First-principles data

At the DFT (r2SCAN) level, the (11$\bar{2}$0) TlY$_{2}$RbS$_{4}$ surface (P$\bar{6}$m2) (slab thickness = 6.0 Å) shows an electron affinity χ of 2.13 eV.